ωB97M-V/SMD//B3LYP-D4 run on second intermediate in the aqueous oxidation of the Ge-Si bond of GeH(OH)2-SiH3 (a cluster model of SiGe) by H2O2 with F⁻, 3 further explicit waters, etchant at 1 mol/L, its parts already together, multistep oxidation; at this point: with the bond broken and nothing in its place finished: partial charge on the central Ge from IAO population analysis = 0.46 e, charge of the departing Si atom in the intrinsic atomic orbital basis = 1.07 e